Al1 Li1 S2 (space group R3m)
functional: r2SCAN
formation energy: -1.4 eV atom⁻¹

Nb1 Sn1 (space group P213)
functional: PET-OMat-S (machine-learned potential)
formation energy: -0.1 eV atom⁻¹

Au2 Cu1 Ga1 (space group Fm-3m)
functional: r2SCAN
formation energy: -0.1 eV atom⁻¹

In1 K2 (space group P6/mmm)
functional: r2SCAN
formation energy: 0.0 eV atom⁻¹

Co5 Ru1 (space group P-62m)
functional: MACE-MPA-0 (machine-learned potential)
formation energy: 0.1 eV atom⁻¹

Fe1 Ge1 Sm1 (space group P4/nmm)
functional: r2SCAN
remark: doubtful: it includes the strain energy of another functional's geometry
formation energy: -0.3 eV atom⁻¹

Ga2 Ge1 O6 Zn1 (space group P-3m1)
functional: rev-vdW-DF2
formation energy: -1.7 eV atom⁻¹

Co5 Cr2 Ni1 (space group I4/mmm)
functional: r²SCAN+rVV10
formation energy: 0.2 eV atom⁻¹

Ag1 Ir2 La2 (space group Cmmm)
functional: MACE-MPA-0 (machine-learned potential)
formation energy: -0.5 eV atom⁻¹

Mg2 O8 Sr1 V2 (space group R3m)
functional: r2SCAN
formation energy: -2.7 eV atom⁻¹

Ni1 Pt2 Ru3 (space group P3m1)
functional: PBEsol
formation energy: 0.1 eV atom⁻¹

As1 Ga5 S3 Sb2 (space group Pmm2)
functional: r²SCAN+SOC
remark: doubtful: it includes the strain energy of another functional's geometry
formation energy: -0.5 eV atom⁻¹